According to HSE12s, tetragonal NbPt9Zn2 (P4/mmm) has a density of states within about 0.4 eV of the Fermi level of 0.492 states/eV per atom.
According to vdW-DF2, a neutral Sn_Ca center (next to 12 Au and 4 Sn) in triclinic Ca3Au8Sn3 (P-1) (28-atom host supercell) has a density of states within about 0.4 eV of the Fermi level of 0.399 states/eV per atom.
According to r2SCAN, Pt substituting for Pd in MoSi2-type Ti2Pd (I4/mmm) (20% Pt) has a density of states within about 0.4 eV of the Fermi level of 0.676 states/eV per atom.
At the MS-B86bl level, a C_Si center in D88 Ti5Si3 (1 in every 12 substituted) shows a density of states within about 0.4 eV of the Fermi level of 0.657 states/eV per atom.
According to HSE12s, a neutral La_Rh center in tetragonal LaRhAl5 (P4/mmm) (28-atom host supercell) (remark: doubtful: a label or description may not fit the structure that was computed) has a density of states within about 0.4 eV of the Fermi level of 0.377 states/eV per atom.
At the mBEEF level, cubic In3Se4 (P-43m) shows a density of states within about 0.4 eV of the Fermi level of 0.353 states/eV per atom.
At the r2SCAN level, an In_Zn center in tetragonal MgTiZn2 (P4/mmm) (1 in every 16 substituted) shows a density of states within about 0.4 eV of the Fermi level of 0.536 states/eV per atom.
At the r2SCAN level, Pt substituting for Co in L12 TiCo3 (Pm-3m) (1 in 24) (remark: doubtful) shows a density of states within about 0.4 eV of the Fermi level of 0.723 states/eV per atom, a spin polarisation near the Fermi level of -86.46 %, a net spin moment of the cell of 22.11 μB and a largest spin moment on one atom of 1.400 μB.
At the r2SCAN level, Ga substituting for Al (site 1 of 3) in AgAl5 (P4/mmm) (1 in 20) shows a density of states within about 0.4 eV of the Fermi level of 0.348 states/eV per atom.
According to HISS, Ag substituting for Pd (next to 8 Pd, 2 Pt and 2 Rh) in RhPtPd6 (P4/mmm) (1 in 24) has a density of states within about 0.4 eV of the Fermi level of 0.869 states/eV per atom.
At the HSE06 level, a F_O center in tetragonal Ba2HfNbO6 (I4/mmm) (1 in every 18 substituted) (remark: doubtful: the cell isn't fully relaxed) shows a density of states within about 0.4 eV of the Fermi level of 0.243 states/eV per atom.
According to PBEsol, a W_Hf center in trigonal ScHf2B6 (P-31m) (1 in every 12 substituted) has a density of states within about 0.4 eV of the Fermi level of 0.134 states/eV per atom.
According to r2SCAN, rhombohedral BaIr (R-3m) (remark: doubtful) has a density of states within about 0.4 eV of the Fermi level of 0.790 states/eV per atom and a spin polarisation near the Fermi level of -19.08 %.
According to LDA, an Ir_Pt center in tetragonal PtAl5 (I4/mcm) (1 in every 4 substituted) (remark: doubtful) has a density of states within about 0.4 eV of the Fermi level of 0.276 states/eV per atom.
According to LDA, tetragonal W2RuAl5 (P4/mmm) has a density of states within about 0.4 eV of the Fermi level of 0.605 states/eV per atom.
At the LAK level, a neutral Pd-on-Zn antisite in Ca2Pd3Zn (R-3m) (24-atom cell) shows a density of states within about 0.4 eV of the Fermi level of 0.333 states/eV per atom.